Task: estimate the HSE result for the Al–Mg complex (Al_Ga–Mg_Ga) in hexagonal gallium nitride (charge 0, spin 1/2, about C1 symmetry, nucleus: N with 3 Ga at 1.90 to 1.91 Å and 1 Mg at 2.05 Å, with the most spin) (remark: may not be the lowest state of this charge; not fully relaxed; the cell is far too small for this state).
Answer: ¹⁴N HFC principal value Aii (lowest in magnitude) -1.22 MHz, ¹⁴N principal hyperfine coupling constant (middle by magnitude) -1.22 MHz, largest-magnitude principal value of the ¹⁴N hyperfine tensor 7.95 MHz and core spin-polarisation contribution to the ¹⁴N Fermi contact term -3.12 MHz

Task: estimate the HSE result for the C–vacancy complex (C_N–V_B) in h-boron nitride (at the measured lattice, charge -1, spin 1/2, about C1 symmetry, nucleus: N with 2 B at 1.47 to 1.59 Å and 1 C at 1.59 Å, 1.59 Å from the atom with the most spin) (remark: a lower, rearranged state exists).
Answer: ¹⁴N HFC principal value Aii (lowest in magnitude) 4.58 MHz, ¹⁴N principal hyperfine coupling constant (middle by magnitude) -5.14 MHz, largest-magnitude principal value of the ¹⁴N hyperfine tensor -6.46 MHz and core spin-polarisation contribution to the ¹⁴N Fermi contact term -2.31 MHz